compound	space group	case	theory	remark	surface energy σ [J/m²]
FePt$_2$(110)	I4/mmm, tetragonal	film thickness 9.6 Å	HSEsol	doubtful: it includes the strain energy of another functional's geometry	2.27
V$_5$Cr$_4$Ni(110)	P4/mmm, tetragonal	film thickness 6.1 Å	r2SCAN	-	3.07
ZrNi$_5$Al$_4$(110)	P4/mmm, tetragonal	film thickness 4.1 Å	N12	doubtful: it includes the strain energy of another functional's geometry	1.89
Sr$_2$Ag$_2$Ge(010)	C2/c, monoclinic	film thickness 6.0 Å	SOGGA	doubtful: it includes the strain energy of another functional's geometry	0.77
CaIr2In7	I4/mmm	(100) surface, 4.6 Å film	PBEsol	-	0.93
MgZr$_4$Cu(101)	P4/mmm, tetragonal	film thickness 12.1 Å	PBEsol	-	1.85
orthorhombic MnCoGe(001)	-	film thickness 7.0 Å	PBEsol	-	2.33
Ba$_2$PbF$_6$(001)	Immm, orthorhombic	film thickness 12.8 Å	r2SCAN	-	0.51
La$_4$ZnAl$_2$(10$\bar{1}$1)	R$\bar{3}$m, rhombohedral	film thickness 13.4 Å	rev-vdW-DF2	doubtful: it includes the strain energy of another functional's geometry	1.05
UCuGe(11$\bar{2}$0)	P$\bar{6}$m2, hexagonal	film thickness 6.1 Å	HSE06	doubtful: it includes the strain energy of another functional's geometry	1.56
Hf$_8$Si(100)	I4/mmm, tetragonal	film thickness 9.3 Å	HSE06	doubtful: it includes the strain energy of another functional's geometry	1.97
Pd$_4$CuIn(010)	C2/m, monoclinic	film thickness 7.6 Å	HSE06	doubtful: it includes the strain energy of another functional's geometry	1.45
Ga$_2$Al$_3$As$_3$Sb$_2$(100)	Imm2, orthorhombic	film thickness 6.2 Å	PET-OMAD-S (machine-learned potential)	-	0.66
MgSc$_5$Se$_6$(010)	C2/m, monoclinic	film thickness 5.7 Å	r2SCAN	-	0.96
HgGa$_2$Se$_2$(010)	C2/m, monoclinic	film thickness 9.3 Å	PBEsol	-	0.51
SnGeSeTe(010)	Cc, monoclinic	film thickness 8.4 Å	HISS	doubtful: it includes the strain energy of another functional's geometry	0.15